Calculated properties

We ran RPBE//r2SCAN+rVV10 on initially bare monoclinic ZrO2(-111), after adsorbing 6.8 HBr per nm² (1.33 nm² cell) (remark: a rebuilt layer, which a real surface needn't reach) and found that its shift of the vacuum level from the unmodified surface, relative to the potential deep in the slab is 1.58 eV. We ran ωB97M-V on the gas-phase reaction Ga(acac) + H2O → Ga(OH) + Hacac (acac: acetylacetonato) and found that its absolute value of the TS imaginary frequency is 543 cm⁻¹, its TS O-H bond distance (cleaving bond) is 1.254 Å, its TS Ga-O bond distance (cleaving bond) is 3.698 Å, its length of the incipient O-H bond at the first-order saddle point is 1.148 Å and its length of the incipient Ga-O bond at the first-order saddle point is 1.978 Å. When one adsorbed S atom on an Ru(0001) substrate is calculated with transition-state theory on RPBE with r2SCAN+rVV10's prefactor (remark: the same calculation in r2SCAN+rVV10 missed its lab check on barriers), the per-path rate constant for hopping in the lowest-barrier direction at 25 °C is 92000 s⁻¹, the per-path rate constant for hopping in the lowest-barrier direction at 100 °C is 3.4e+06 s⁻¹, the per-path rate constant for hopping in the lowest-barrier direction at 250 °C is 2.1e+08 s⁻¹ and the per-path rate constant for hopping in the lowest-barrier direction at 400 °C is 2.1e+09 s⁻¹. When the reaction Al(CH3CH(CH2)CH3)F2* → AlF2* + CH3CH(CH2)CH3* on Al-terminated Al3Ta(110) is calculated with RPBE//rev-vdW-DF2 (remark: this method puts whole depositions too far uphill), the ΔE of reaction with adsorbates at infinite separation is 0.70 eV. We ran PBE0-D3(BJ)/SMD//B3LYP-D4 on the aqueous cleavage of the Si-N bond of Si(OH)3-NH2 (a cluster model of silicon nitride) by water (helped by NH4⁺) (3 further explicit waters, etchant at 1 mol/L, associative path) (remark: this method missed its lab check) and found that its G_rel of the reactant complex (RC) at 25 °C, with the infinitely separated reactants set to zero is 14.2 kJ/mol, its ΔG_TS1 referenced to the separate reactants (Si–O bond making and H transfer, T = 25 °C) is 32.0 kJ/mol, its ΔG(INT1, adduct) at 25 °C relative to separated reactants is 28.1 kJ/mol, its Gibbs energy ΔG at 25 °C of transition state 2 (2 hydrogen transfers) referenced to infinitely separated reactants is 23.0 kJ/mol, its free energy of intermediate 2 (an adduct) with respect to the isolated reactants at 25 °C is -3.8 kJ/mol and its ΔG‡ for Si-N bond cleavage via TS3 measured from the separated reactants at 25 °C is 10.2 kJ/mol. When gas-phase fragmentation of the NbOBr2⁻ anion to NbOBr⁻ and atomic bromine is calculated with ωB97M-V//ωB97X-D3(BJ) (remark: not checked against measurements), the ΔE of dissociation at 0 K is 4.71 eV. When an In atom (bonded to 5 O; 3.48 Å from the defect) at an O vacancy holding two H (charge 0; as two H on metals; the missing O was bonded to 1 In and 3 Zn; nearest metals Zn at 1.9 Å, In at 2.0 Å, Zn at 2.1 Å, Zn at 2.9 Å and Zn at 3.1 Å) in low-density a-InGaZnO4 model with ρ = 4.75 g·cm⁻³ is calculated with DFT-r2SCAN (remark: such values missed their lab check, which had only other elements; a learned potential made the glass), the ¹¹⁵In NMR quadrupolar coupling parameter C_Q is 241 MHz and the EFG asymmetry parameter η is 0.82. We ran DFT-r2SCAN on an In atom (with a share of the trapped electrons; neighbours O at 2.06, 2.15, 2.30 and 2.40 Å; H at 1.75 Å; nearest metal Ga at 3.24 Å; 1.75 Å from the defect) at an O vacancy holding one H (charge -1; as H on metal; the missing O was bonded to 3 In; nearest metals Ga at 1.6 Å, In at 2.1 Å, In at 2.1 Å, In at 2.2 Å and In at 3.9 Å) in amorphous In-Ga-Zn oxide (In:Ga:Zn = 10:1:1) (remark: a learned potential made the glass; it may ionize in a larger cell; metals trap two of the electrons, and in HSE06 such forms are almost never as stable as charge +1) and found that its increase in s-electron count within the atomic sphere relative to the same atom without the defect is 0.11. When an In atom (neighbours O at 2.09, 2.12, 2.12, 2.17, 2.18 and 2.29 Å; nearest metal In at 2.92 Å) in non-crystalline In–Ga–Zn oxide with [In]:[Ga]:[Zn] = 4:2:3 (no defects, quench #5) is calculated with HSE06 ΔSCF on r2SCAN geometries (remark: not checked against measurements; a learned potential made the glass), the In 3d chemical shift in binding energy, referenced to the average of all In sites in the defect-free film is -0.10 eV. We ran transition-state theory on RPBE with r2SCAN+rVV10's prefactor on an isolated Ir adatom at a close-packed step edge of W(110) (remark: the same calculation in r2SCAN+rVV10 missed its lab check on barriers) and found that its downhill hop rate across the step edge, per path, 25 °C is 1.1e-06 s⁻¹, its downhill hop rate across the step edge, per path, 100 °C is 0.0046 s⁻¹, its downhill hop rate across the step edge, per path, 250 °C is 61 s⁻¹ and its downhill hop rate across the step edge, per path, 400 °C is 12000 s⁻¹. We ran optB88-vdW//rev-vdW-DF2 on OH adsorbed on Ir(211) (remark: the same calculation in rev-vdW-DF2 missed its lab check) and found that its formation energy (reference species: H2O(g), H2(g)) is -0.71 eV. We ran detailed balance with unit sticking on optB88-vdW//rev-vdW-DF2 on BHI2 adsorbed on the Cu(111) surface (remark: the same calculation in rev-vdW-DF2 missed its lab check on binding energies; some starts fell apart, so it may be short-lived) and found that its log10(k_des/s⁻¹) at 200 °C is 9.8, its log10(k_des/s⁻¹) at 300 °C is 10.9 and its log10(k_des/s⁻¹) at 400 °C is 11.6. When the etch step *AlF + HCl(g) → *AlF-Cl + H (on 1 O) (HCl splitting its H-Cl bond) on amorphous Al2O3 with 7.2 F per nm² (at a site with one Al that starts bonded to F at 1.78, O at 1.80, O at 1.88, O at 1.88 and O at 1.88 Å, 1.11 nm² cell) is calculated with transition-state theory on HSE06-D3(BJ)//r2SCAN+rVV10 (remark: not checked against measurements; a lower path may exist; a surface atom is also pulled from its site; one patch of a glass that a learned potential made; one site of one small amorphous model; the surface is metastable, as it has a lower form), the log10(r/s⁻¹) for barrier crossing per vacant site from the gas at 1 Torr and 250 °C is 4.8, the log10(r/s⁻¹) for barrier crossing per vacant site from the gas at 1 Torr and 600 °C is 4.1, the base-10 logarithm of the first-order rate constant in s⁻¹ for reaction of the adsorbed reactant at 25 °C is 6.1, the base-10 logarithm of the first-order rate constant in s⁻¹ for reaction of the adsorbed reactant at 250 °C is 9.1 and the base-10 logarithm of the first-order rate constant in s⁻¹ for reaction of the adsorbed reactant at 600 °C is 10.6. We ran DFT-HSE06 on the vacancy–hydrogen complex (Va_N–H_i) in β-Si3N4 [P6_3/m] (charge +1, spin 1/2, on the N site with 3 Si at a mean 1.73 Å, about Cs symmetry, nucleus: N with 3 Si at 1.71 to 1.74 Å, 3.8 Å from the atom with the most spin, mean of 2 alike) (remark: this charge is never the stable one) and found that its ¹⁴N principal hyperfine coupling constant (smallest in magnitude) is 6.45 MHz, its ¹⁴N HFC principal value A_ii (second largest in magnitude) is 6.56 MHz, its ¹⁴N HFC tensor principal value of greatest magnitude is 10.4 MHz and its core-polarization contribution to the ¹⁴N isotropic hyperfine coupling constant is -1.04 MHz. We ran r2SCAN+rVV10//rev-vdW-DF2 on the reaction TaCl5(g) + 5/3 (CH3)3CNH2(g) → TaN(s) + 5/3 CH3C(CH2)CH3(g) + 1/3 N2(g) + 5 HCl(g) (remark: this method missed its lab check, putting depositions too far uphill) and found that its E_elec(products) − E_elec(reactants) is 4.26 eV, its Gibbs reaction energy at 200 °C, all gases at 1 bar each is 0.79 eV, its Gibbs reaction energy at 300 °C, all gases at 1 bar each is 0.20 eV and its Gibbs reaction energy at 400 °C, all gases at 1 bar each is -0.39 eV. When MnP-type PdSi(010) with one Cl adatom per surface cell (surface unit cell of area 137 Å²) is calculated with DFT-r2SCAN (remark: not checked against measurements), the fraction of reflected electrons with conserved in-plane wavevector is 0.75 and the interband share of electron reflection is 0.42. We ran PBE0-D3(BJ)//ωB97X-D3(BJ) on gaseous MoCpMe(CO) (name: carbonyl(cyclopentadienyl)(methyl)molybdenum) (remark: a ground state's spin is unsure) and found that its electronic energy of the singlet state with respect to the triplet state is 0.16 eV and its change in electronic energy from triplet to quintet is 0.27 eV. We ran RPBE//rev-vdW-DF2 on the CH3NCH* + O* → CH3NC* + OH* step on the (321) surface of Mo (remark: not checked against measurements) and found that its ΔE of reaction with adsorbates at infinite separation is 0.23 eV. We ran rev-vdW-DF2 on the reaction CH3NC(CH3)NCH2* → CH3NC(CH3)NCH* + H* on Co(0001) and found that its stretched C-H bond length in the TS geometry (bond breaking) is 1.58 Å, its abs(ν_imag) at the TS, rigid slab is 835 cm⁻¹, its Bader charge on the adsorbate in the transition state (net) is -0.68 e and its zero-point energy contribution to the forward activation barrier is -0.14 eV. We ran DFT-r2SCAN on a tin dopant on an arsenic site (Sn_As) in GaAs (lowest formation energy configuration for each q) and found that its relaxation volume of the defect with charge 0 is 12.7 Å3, its slope of the defect formation energy versus biaxial strain in the (001) plane (tensile positive) for charge state 0 is -66 meV/%, its strain sensitivity of the defect formation energy under [110] uniaxial tensile stress, signed minimum over orientations (q = 0) is -53 meV/% and its highest slope of formation energy vs. tensile strain among defect orientations, uniaxial stress along [110], charge 0 is -11 meV/%. We ran PBEsol on HSE06 geometries on substitutional nitrogen (N_Ge) in Ge (at the measured lattice, charge 0, spin 1/2, about C3v symmetry, nucleus: Ge with 4 Ge at 2.45 to 2.46 Å, 8.26 Å from the atom with the most spin, mean of 6 alike) (remark: probably depends on the cell's size; sensitive to the k-mesh) and found that its ∫(ρ↑ − ρ↓) dV over the atom's Voronoi cell is 0.007 electrons. We ran HSE06+D3(BJ)//r2SCAN+rVV10 on Nb_4 cluster on monolayer MoS2 (no chemical reaction with the support) (remark: the same calculation in r2SCAN+rVV10 missed its lab check; rests on an intact structure that is metastable against reacting with the surface) and found that its energy of the heaped or upright form less the flat-lying form is -0.73 eV. We ran transition-state theory on HSE06-D3(BJ)//r2SCAN+rVV10 on the reaction SiCl2(g) + H* → SiHCl2* (insertion in a surface bond) at a surface Si atom that is rebonded to a step on H-covered Si(001)-2×1 with rebonded SB steps (4.73 nm² cell) (remark: not checked against measurements) and found that its log₁₀ of the first-order rate constant for reaction from the adsorbed state, in s⁻¹, at 800 °C is 8.4 and its log₁₀ of the first-order rate constant for reaction from the adsorbed state, in s⁻¹, at 1000 °C is 8.9. We ran DD-PBE0 on one added water molecule (whole or as two hydroxyls) in amorphous In-Ga oxide (In:Ga = 1:2) (at a site beside a void where it rests at charge 0 as two hydroxyls, with O bonded to Ga at 1.85 Å, Ga at 1.87 Å, and O bonded to In at 2.18 Å, In at 2.22 Å, Ga at 2.25 Å, Fermi level at the conduction band minimum, against water vapour) (remark: a learned potential made the glass; not checked against measurements, and a related check on crystals missed; without dispersion; one site in one model) and found that its E_form, charge state 0 is -0.18 eV.